formula  system  method  remark  surface stress f along the 6.76 Å cell axis (f > 0 for tension) [N/m]  in-plane surface stress normal to the 6.76 Å lattice vector (positive = tensile) [N/m]  magnitude of the surface shear stress along the 6.76 Å cell edge [N/m]
free-standing (-111) slab of monoclinic (P21/c) ZrO<sub>2</sub> with 5 cation layers  with 1 NH3 taken up on each face per 44 Å² cell  r²SCAN+rVV10  not checked against measurements  3.83  2.36  0.36